First-principles data

* orthorhombic intermetallic Ta3TiCo2 (Fmm2, #42): r2SCAN near-Fermi-level density of states (DOS, window half-width ≈ 0.4 eV) 0.971 states/eV per atom, frequency of the highest optical mode at Γ in the computed cell 310.9 1/cm, alloy formation enthalpy from the I4/mcm parent compounds Ta2Co and Ti2Co 9.368 meV/atom
* rhombohedral intermetallic HfMnCu3Zn (R3m, #160): HSE06 (remark: not the ground state) near-Fermi-level density of states (DOS, window half-width ≈ 0.4 eV) 0.410 states/eV per atom, spin polarization near E_F -65.45 %, frequency of the highest optical mode at Γ in the computed cell 330.4 1/cm, maximum local spin moment 4.165 Bohr magnetons
* Hf2TiZr6Ag3 (Cmmm), +3% biaxial strain in the (001) plane, other dimensions held: r2SCAN near-Fermi-level density of states (DOS, window half-width ≈ 0.4 eV) 0.903 states/eV per atom, E_strained − E_unstrained 24.56 meV/atom, average in-plane normal stress (+ tensile, − compressive) 5.865 GPa
* tetragonal barium platinum tin silicide (BaPtSnSi2) (I4mm, #107): optB86b-vdW near-Fermi-level density of states (DOS, window half-width ≈ 0.4 eV) 0.346 states/eV per atom, alloy formation enthalpy from the I4mm parent compounds BaPtSn3 and BaPtSi3 42.55 meV/atom
* AlBiO2 (C2/m): HISS near-Fermi-level density of states (DOS, window half-width ≈ 0.4 eV) 0.106 states/eV per atom
* BaNbO3 (Cmmm), on the lattice of SrNbO3: r2SCAN near-Fermi-level density of states (DOS, window half-width ≈ 0.4 eV) 0.235 states/eV per atom
* monoclinic scandium indium telluride (ScInTe2) (C2/m, #12): r²SCAN+SOC near-Fermi-level density of states (DOS, window half-width ≈ 0.4 eV) 0.338 states/eV per atom
* Ru4Al3Ga (Im-3m): LDA near-Fermi-level density of states (DOS, window half-width ≈ 0.4 eV) 0.756 states/eV per atom, arithmetic mean of the Voigt and Reuss shear moduli 116.0 GPa, Hill-averaged Young's modulus 299.0 GPa, frequency of the highest optical mode at Γ in the computed cell 363.2 1/cm, alloy formation enthalpy from the Pm-3m parent compounds RuAl and RuGa -3.755 meV/atom, Voigt-Reuss-Hill Poisson ratio ν_VRH 0.289